With r²SCAN, we obtain for Hf₄GaGeC₂ in P-6m2 an average DOS within approximately ±0.4 eV of the Fermi level of 0.302 states/eV per atom.
With r²SCAN, we obtain for a neutral Hf_{Pd} center in Hf₂PdNi₃Al₂ in P3m1 (32-atom cell) an average DOS within approximately ±0.4 eV of the Fermi level of 0.494 states/eV per atom.
Calculations on a neutral Cu_{Sc} center in CaScCu₂Ge₂ in P-3m1 (24-atom cell) with HSE yield an average DOS within approximately ±0.4 eV of the Fermi level of 0.302 states/eV per atom.
Calculations on a Hg_{In} center (site 3 of 3) in Ba₂AuIn₄Ge₃ in P-4m2 (25% Hg) with GGA-PBEsol yield an average DOS within approximately ±0.4 eV of the Fermi level of 0.416 states/eV per atom.
Calculations on a 2D form of HfVS₂TeSe with r²SCAN+rVV10 yield an average DOS within approximately ±0.4 eV of the Fermi level of 0.387 states/eV per atom, a spin polarisation of the electronic states near the Fermi level of 70.61 % and a largest on-site spin moment of 1.480 Bohr magnetons.
With HSE, we obtain for La₃Ag₂NiGaSn₂ in Amm2 an average DOS within approximately ±0.4 eV of the Fermi level of 0.471 states/eV per atom and a ΔH_mix relative to La₃Ag₂NiSn₃ (P-62m) and La₃Ag₂NiGa₃ (P-62m) of -4.926 meV/atom.
With r²SCAN+SOC, we obtain for Te substituting for B in Pt2B in P63/mmc (1 in 8) an average DOS within approximately ±0.4 eV of the Fermi level of 0.434 states/eV per atom.
With HSE, we obtain for a C_{N} center (site 2 of 3) in Nb₄VN₅ in P-6m2 (1 in 20) an average DOS within approximately ±0.4 eV of the Fermi level of 0.155 states/eV per atom.
With r²SCAN, we obtain for a neutral Cᵢ center in NbW₃Al₂N₆ in P1 (36-atom cell) an average DOS within approximately ±0.4 eV of the Fermi level of 0.265 states/eV per atom.
Calculations on a Ni_{Fe} center in FePd₆In in P4/mmm (1 in 4) with r²SCAN+rVV10 yield an average DOS within approximately ±0.4 eV of the Fermi level of 0.734 states/eV per atom, a spin polarisation of the electronic states near the Fermi level of -22.45 %, a total spin magnetic moment of the cell of 15.71 Bohr magnetons and a largest on-site spin moment of 3.598 Bohr magnetons.
Calculations on a neutral Sb_{Zn} center (site 1 of 2) in Zn₃GeSb₄ in I-42m (32-atom cell) with GGA-PBEsol yield an average DOS within approximately ±0.4 eV of the Fermi level of 0.367 states/eV per atom.
With GGA-PBEsol, we obtain for Hf2ZrAgN in P4/mmm an average DOS within approximately ±0.4 eV of the Fermi level of 0.545 states/eV per atom.
Calculations on a Zr_{Hf} center (next to 2 Se and 4 Te) in Hf₄SSe₄Te₃ in P1 (1 in 8) with LDA yield an average DOS within approximately ±0.4 eV of the Fermi level of 0.204 states/eV per atom.
Calculations on an Al_{Ga} center (site 1 of 3) in Sr₂Ir₃AuGa₄ in C222 (1 in 12) with GGA-PBEsol yield an average DOS within approximately ±0.4 eV of the Fermi level of 0.460 states/eV per atom.
With GGA-PBEsol, we obtain for Pt₂Cu₄Al₉ in R3 an average DOS within approximately ±0.4 eV of the Fermi level of 0.235 states/eV per atom.
With GGA-PBEsol, we obtain for a Cd_{Zn} center in Zr₅ZnSb₃ in P6₃/mcm (1 in 4) an average DOS within approximately ±0.4 eV of the Fermi level of 0.527 states/eV per atom.